LDA run on Cd3Hg2Zn2S7 (R3m), P substituting for S (next to 3 Cd and 1 Hg), 14.3% P (remark: doubtful) finished: total spin moment per cell = 0.100 μB, largest single-site spin moment (m_max) = 0.076 μB
LDA run on scheelite-type barium tungstate, Re-on-W substitution, 1 of 4 replaced finished: total spin moment per cell = 1 μB, largest single-site spin moment (m_max) = 0.575 μB
TASK run on ScGaO3 (#146), neutral native Ga interstitial, supercell of 40 atoms finished: total spin moment per cell = 0.998 μB, largest single-site spin moment (m_max) = 0.349 μB
r²SCAN+D3(BJ) run on Rb2PdF2Cl2 (#25), neutral native Cl interstitial, supercell of 28 atoms finished: total spin moment per cell = 1 μB, largest single-site spin moment (m_max) = 0.367 μB
HSE03 run on Mo3VSe4Te4 (#1), neutral Te vacancy (site 3 of 4), supercell of 24 atoms finished: total spin moment per cell = 1.782 μB, largest single-site spin moment (m_max) = 1.430 μB
PBEsol run on monoclinic lanthanum vanadate, Ru-on-vanadium substitution, 1 of 4 replaced finished: total spin moment per cell = 1 μB, largest single-site spin moment (m_max) = 0.468 μB
WC run on TiGeO4 (#109), neutral Ge vacancy, supercell of 48 atoms (remark: doubtful: the moment doesn't fit the electron count, so bands are partly filled on this k-mesh) finished: total spin moment per cell = 2.75 μB, largest single-site spin moment (m_max) = 0.701 μB
r²SCAN run on BaW2O6 (#12), Mn-on-W substitution, 1 of 8 replaced finished: total spin moment per cell = 5 μB, largest single-site spin moment (m_max) = 4.203 μB
TM run on TeSe3O (#1), I-on-Se substitution (site 4 of 6), 1 of 18 replaced finished: total spin moment per cell = 1 μB, largest single-site spin moment (m_max) = 0.279 μB
mBJ run on ScGaMgO4 (#160), Ag-on-Mg substitution, 1 of 4 replaced finished: total spin moment per cell = 1 μB, largest single-site spin moment (m_max) = 0.492 μB
AM05 run on Sr2CuSi2O7 (P-421m), In substituting for Cu, 1 in 4 finished: total spin moment per cell = 2 μB, largest single-site spin moment (m_max) = 0.490 μB
PBEsol run on ScBiSb2Te6 (#160), Hf-on-Bi substitution, 1 of 4 replaced (remark: doubtful: the moment doesn't fit the electron count, so bands are partly filled on this k-mesh) finished: total spin moment per cell = 0.771 μB, largest single-site spin moment (m_max) = 0.368 μB
r²SCAN run on CaCrP2O7 (#2), neutral O vacancy (site 1 of 7), supercell of 44 atoms (remark: not the ground state) finished: total spin moment per cell = 16 μB, largest single-site spin moment (m_max) = 3.304 μB
r²SCAN run on MgZn6S7 (#160), N-on-S substitution (site 7 of 7), 1 of 21 replaced (remark: doubtful: the moment doesn't fit the electron count, so bands are partly filled on this k-mesh) finished: total spin moment per cell = 0.590 μB, largest single-site spin moment (m_max) = 0.202 μB
r²SCAN run on BaUSi2O8 (#63), neutral O vacancy (site 2 of 5), supercell of 24 atoms finished: total spin moment per cell = 2 μB
PBEsol run on Cs2AgNbSe4 (#70), Ti-on-Nb substitution, 1 of 4 replaced (remark: doubtful) finished: total spin moment per cell = 0.903 μB